Calculations on a single Ti adatom at an A step (with a square microfacet) of Al(111) with transition-state theory on RPBE with r2SCAN+rVV10's prefactor (remark: the same calculation in r2SCAN+rVV10 missed its lab check on barriers; the adatom is metastable, as it's lower once it enters or rearranges the surface; the prefactor is assumed, and may be tenfold off; only a scale, as the barrier is under 3 kT) yield an exchange rate per path for step descent at 25 °C of 1.8e+12 s⁻¹, an exchange rate per path for step descent at 100 °C of 2e+12 s⁻¹, an exchange rate per path for step descent at 250 °C of 2.3e+12 s⁻¹ and an exchange rate per path for step descent at 400 °C of 2.4e+12 s⁻¹.